Computed values

When an H atom (of a hydroxyl; nearest O at 0.973 and 2.39 Å; its O has In at 2.11 Å (which has 5 O), Zn at 2.17 Å (4 O), Zn at 2.19 Å (4 O)) at interstitial H (charge +1; as a hydroxyl; nearest metals In at 2.6 Å, Zn at 2.7 Å, Zn at 2.7 Å, Zn at 2.7 Å and Ga at 3.3 Å) in amorphous InGaZnO4 of low density (5.24 g/cm³) is calculated with HSE06 on r2SCAN geometries (remark: such values missed their lab check, which had only other elements; a learned potential made the glass), the ²H quadrupolar coupling constant (C_Q) is 0.280 MHz and the ηQ is 0.03.